Calculated properties

Within r2SCAN on HSE06 geometries, Co on La's site in hexagonal La2O3 [P-3m1] (charge -2, spin 1, about C1 symmetry, nucleus: La with 7 O at 2.36 to 2.80 Å, 4.02 Å from the atom with the most spin, mean of 2 alike) is found to have a net unpaired spin inside the atomic Voronoi polyhedron of 0.002 electrons.

A hydrogen interstitial defect paired with hafnium-site tungsten in monoclinic HfO₂ (charge 0, spin 1/2, about C1 symmetry, nucleus: W with 1 H at 1.64 Å and 7 O at 2.01 to 2.23 Å, part of the defect and with the most spin) was studied in r2SCAN on HSE06 geometries, where its net unpaired spin inside the atomic Voronoi polyhedron equals 0.763 electrons.

Aluminum-site silicon paired with oxygen-site carbon in alpha-Al₂O₃ [R-3c, rhombohedral] (charge +1, spin 1, about C1 symmetry, nucleus: Si with 5 O at 1.78 to 1.92 Å and 1 C at 1.83 Å, part of the defect, 1.83 Å from the atom with the most spin) was studied in DD-PBE0 on HSE06 geometries, where its net unpaired spin inside the atomic Voronoi polyhedron equals 0.005 electrons.

Within PBEsol on HSE06 geometries, Os on Si's site in 4H-SiC [P63mc] (4H polytype, charge -1, spin 1/2, on the hexagonal site of Si, about Cs symmetry, nucleus: Si with 4 C at 1.85 to 1.90 Å, 3.09 Å from the atom with the most spin, mean of 2 alike) is found to have a net unpaired spin inside the atomic Voronoi polyhedron of 0.041 electrons.

Within DD-PBE0 on HSE06 geometries, aluminum-site scandium paired with aluminum-site calcium in wurtzite AlN [P6₃mc, hexagonal] (charge +1, spin 1, about Cs symmetry, nucleus: Sc with 4 N at 2.02 to 2.08 Å, part of the defect, 4.7 Å from the atom with the most spin) is found to have a net unpaired spin inside the atomic Voronoi polyhedron of 0.000 electrons.

Within r2SCAN on HSE06 geometries, a vacant tin site paired with tin-site antimony in rutile SnO₂ [P4₂/mnm, tetragonal] (charge -2, spin 1/2, about C1 symmetry, nucleus: Sn with 6 O at 2.02 to 2.08 Å, 2.06 Å from the atom with the most spin) (remark: not fully relaxed) is found to have a net unpaired spin inside the atomic Voronoi polyhedron of -0.007 electrons.

Within r2SCAN on HSE06 geometries, Mn on Hf's site in HfSiO4 [I41/amd] (charge +1, spin 2, about Cs symmetry, nucleus: O with 1 Si at 1.64 Å, 1 Mn at 1.89 Å and 1 Hf at 2.19 Å, 1.89 Å from the atom with the most spin, mean of 2 alike) (remark: the ground state is unsure) is found to have a net unpaired spin inside the atomic Voronoi polyhedron of -0.023 electrons.

Within HSE06 hybrid DFT, a hydrogen interstitial defect paired with hafnium-site gallium in HfZrO₄ [Pc, monoclinic] (polar orthorhombic phase, Hf and Zr in alternate (001) planes, charge +1, spin 1/2, about C1 symmetry, nucleus: Zr with 7 O at 2.04 to 2.28 Å, 2.14 Å from the atom with the most spin) (remark: a lower, rearranged state exists) is found to have a net unpaired spin inside the atomic Voronoi polyhedron of -0.008 electrons, a s-projected spin magnetization within the atom's PAW sphere of -0.002 electrons and an atomic d spin population ρd (PAW sphere) of -0.006 electrons.